Q: What does GGA-PBEsol give for KSr2AsO (P4/mmm)?
A: The formation energy is -1.5 eV/atom.

Task: estimate the r2SCAN+rVV10 result for monoclinic ZnIn₂Cl₄ (C2/m).
Answer: formation energy -1.2 eV/atom

Q: What does r2SCAN+rVV10 give for Ti4NiAl (I422)?
A: The formation energy is -0.2 eV/atom.

Q: What does r²SCAN give for SrSnO3 (R-3)?
A: The formation energy is -2.5 eV/atom.

Q: What does mBEEF give for hexagonal Lu₂CS (P6₃/mmc)?
A: The formation energy is -1.4 eV/atom.

Task: estimate the MACE-MPA-0 (machine-learned potential) result for hexagonal Ca₃Al₄Sn₂ (P6̄2m).
Answer: formation energy -0.4 eV/atom

Q: What does r²SCAN give for orthorhombic ordered Ta₀.₅Nb₀.₅N (Pmma)?
A: The formation energy is -1.3 eV/atom.

Q: What does SCAN give for trigonal Cd₆Zn₂Se₅Te₃ (P3m1) (remark: doubtful: it includes the strain energy of another functional's geometry)?
A: The formation energy is -0.6 eV/atom.

Task: estimate the r²SCAN result for monoclinic NaLuAs₂O₇ (C2).
Answer: formation energy -2.1 eV/atom

Task: estimate the BEEF-vdW result for rhombohedral Lu₂NS (R3m).
Answer: formation energy -1.7 eV/atom

Q: What does PET-OMat-S (machine-learned potential) give for tetragonal LiCuGa₂S₄ (I4̄2m)?
A: The formation energy is -0.8 eV/atom.

Task: estimate the HSE result for rhombohedral Zn₂Ga₂O₅ (R3m) (remark: doubtful: it includes the strain energy of another functional's geometry).
Answer: formation energy -1.7 eV/atom